Calculated properties

amorphous SiO₂ with 4.1 OH/nm², band of the Si-O stretch of OH bonded to Si (3 modes per cell) at the reacting site before the step O-H* + SiMe3Cl → O-SiMe3* + HCl, in-plane cell area of 1.5 nm² by rev-vdW-DF2 (remark: such values missed their lab check in r2SCAN+rVV10; one small patch, and a learned potential made the glass) → intensity-weighted harmonic frequency ΣI_iω_i/ΣI_i 926 cm⁻¹